{"formula": "Pr2Ni3Ge5", "sg": "Ibam, no. 72", "xc": "r2SCAN", "formation energy from the elements [eV atom⁻¹]": -0.67}
{"formula": "LaNiGa2Ge", "sg": "Imm2, no. 44", "xc": "r2SCAN", "dNN(Ga–Ga) [angstrom]": 2.46, "nearest-neighbour Ni–Ge distance [angstrom]": 2.49, "nearest-neighbour La–Ge distance [angstrom]": 3.21}